Computed values

| Formula | Symmetry | System | Method | Remark | Result |
|---|---|---|---|---|---|
| Ge3MoSiTi | C2, No. 5 | - | PET-MAD-S 1.6 (machine-learned potential) | - | G_VRH 112.7 GPa; polycrystalline Young's modulus (Hill) 269.7 GPa; ν_VRH 0.197; polycrystalline P-wave velocity 6.397 km s⁻¹; isotropic aggregate V_S 3.930 km s⁻¹; Debye temperature from elastic wave velocities 526.0 K |
| Ba3Y | P-6m2, No. 187 | - | r2SCAN | - | formation energy from the elements 0.21 eV per atom |
| CaZrTiPt2 | I-4m2 | - | HSE06 | - | formation energy from the elements -0.88 eV per atom |
| NbSSe3Sn | P3m1, No. 156 | - | LDA | - | N(E) within ~0.2 eV of E_F 0.623 states/eV per atom |
| B2CoFe | Imm2, No. 44 | - | MACE-MPA-0 (machine-learned potential) | - | formation energy from the elements -0.20 eV per atom |
| Mg2TaTi | P4/mmm, No. 123 | with the lattice vectors of TiTaIn2 | r2SCAN+rVV10 | - | N(E) within ~0.2 eV of E_F 0.710 states/eV per atom; ⟨v_F⟩ 3.729 10⁵ m/s; spin polarization around the Fermi energy 0.83 %; highest spin magnetic moment among all atomic sites 1.048 Bohr magnetons |
| ordered Mg0.8Zn0.2Te | R3m, No. 160 | - | SevenNet-l3i5 (machine-learned potential) | - | G_VRH 12.79 GPa; polycrystalline Young's modulus (Hill) 33.97 GPa; C11 53.39 GPa; C12 24.28 GPa; C13 20.80 GPa; C33 57.42 GPa |
| MnFe2Al | Fm-3m | on the lattice of MnFe2Ga | PBEsol | without LO-TO splitting | highest Γ-point phonon frequency 382 cm^-1 |